Computed values

Within r²SCAN+rVV10, the (0 1 0) face of CaPbCu2SnTe4 (space group F222) is found to have a surface energy of 0.40 J/m2.

Within DFT-r2SCAN, the (3-1-21) face of BaSr3In6Ga2Ge15 (space group R3) (remark: may be polar) is found to have a surface energy of 0.73 J/m2.